When Ca$_{2}$CuFeO$_{4}$ (space group P4/mmm) (+3.6% isotropic strain within the (001) plane) is calculated with PBE+rVV10L, the V/N is 12.8 Å3/atom. We ran AM05 on In2AsSb (space group P3m1) (at 1.5 GPa) and found that its V/N is 30.7 Å3/atom.